Simulation summary

Calculations on a Ca2Rh2Sb(100) slab in C2/c, No. 15 (9.6 Å film) with r²SCAN yield a surface formation energy of 1.19 J/m2.

Calculations on the (100) surface of BaCuAlSi2 in I-4m2 (6.5 Å film) with DFT-LDA (remark: doubtful: it includes the strain energy of another functional's geometry) yield a surface formation energy of 0.99 J/m2.

With PET-MAD-S 1.6 (machine-learned potential), we obtain for a CuTiGe(010) slab in Pnma, No. 62 (9.5 Å film) a surface formation energy of 1.98 J/m2.

Calculations on an Ag5Al2(110) slab in I4/mmm, No. 139 (8.7 Å film) with DFT-LDA (remark: doubtful: it includes the strain energy of another functional's geometry) yield a surface formation energy of 1.32 J/m2.

Calculations on a V2GaC MAX phase(10-10) slab (7.5 Å film) with PET-OMat-S (machine-learned potential) yield a surface formation energy of 2.76 J/m2.

With r2SCAN+rVV10, we obtain for the (101) surface of Mg4NiCu in P4/mcc (6.0 Å film) a surface formation energy of 1.21 J/m2.

With HSE, we obtain for the (100) surface of Zr2Ag3 in P4/nmm (7.0 Å film) (remark: doubtful: it includes the strain energy of another functional's geometry) a surface formation energy of 1.68 J/m2.

With DFT-LDA, we obtain for the (110) surface of ScNi in Pm-3m (17.7 Å film) a surface formation energy of 1.54 J/m2.

Calculations on the (110) surface of RbKNaSb in F-43m (5.8 Å film) with PET-OMat-S (machine-learned potential) yield a surface formation energy of 0.12 J/m2.

Calculations on a Mo2CoNi2Si4(10-10) slab in P-3m1, No. 164 (13.0 Å film) with HSEsol (remark: doubtful: it includes the strain energy of another functional's geometry) yield a surface formation energy of 2.05 J/m2.

Calculations on a La5AuSn2(010) slab in Pbam, No. 55 (12.8 Å film) with WC (remark: doubtful: it includes the strain energy of another functional's geometry) yield a surface formation energy of 1.06 J/m2.

With r²SCAN, we obtain for a BaBi2O6(11-20) slab in P-31m, No. 162 (5.6 Å film) a surface formation energy of 0.87 J/m2.

With DFT-LDA, we obtain for an Ag4Cu(110) slab in P4/mmm, No. 123 (8.0 Å film) (remark: doubtful: it includes the strain energy of another functional's geometry) a surface formation energy of 1.51 J/m2.

Calculations on a Ta3Mo2(110) slab in I4/mmm, No. 139 (6.8 Å film) with EAM (force field) yield a surface formation energy of 2.10 J/m2.

With HSE, we obtain for a CuSO4(101) slab in P-42c, No. 112 (7.9 Å film) (remark: doubtful: it includes the strain energy of another functional's geometry) a surface formation energy of 0.10 J/m2.

With r2SCAN+rVV10, we obtain for a Fe5Pd7(100) slab in C2/m, No. 12 (6.6 Å film) (remark: doubtful: it includes the strain energy of another functional's geometry) a surface formation energy of 2.47 J/m2.

With r2SCAN+rVV10, we obtain for a Nb4CrN5(001) slab in I4/m, No. 87 (8.6 Å film) (remark: doubtful: it includes the strain energy of another functional's geometry) a surface formation energy of 1.78 J/m2.

With PET-OMAD-S (machine-learned potential), we obtain for a KCaAs(100) slab in P4/nmm, No. 129 (12.7 Å film) a surface formation energy of 0.48 J/m2.

With r²SCAN, we obtain for the (111) surface of Ni6In2N in Fm-3m (8.7 Å film) a surface formation energy of 1.31 J/m2.

Calculations on a SrAu3Si2(100) slab in C2/m, No. 12 (7.3 Å film) with r2SCAN+D3(BJ)-ATM+SOC (remark: doubtful: it includes the strain energy of another functional's geometry) yield a surface formation energy of 0.95 J/m2.

Calculations on a Cu2CdSiS2Se2(110) slab in Fmm2, No. 42 (11.1 Å film) with BEEF-vdW (remark: doubtful: it includes the strain energy of another functional's geometry) yield a surface formation energy of 0.56 J/m2.

With optB88-vdW, we obtain for the (10-10) surface of Ti3Ir2Ge3 in P-62m (18.3 Å film) (remark: doubtful: it includes the strain energy of another functional's geometry) a surface formation energy of 2.05 J/m2.

Calculations on the (110) surface of antifluorite Li2S in Fm-3m (10.1 Å film) with GGA-PBEsol yield a surface formation energy of 0.58 J/m2.

With r2SCAN+SOC, we obtain for a Sc2Pd3Sn2(11-20) slab in R3m, No. 160 (4.5 Å film) (remark: doubtful: it includes the strain energy of another functional's geometry) a surface formation energy of 1.22 J/m2.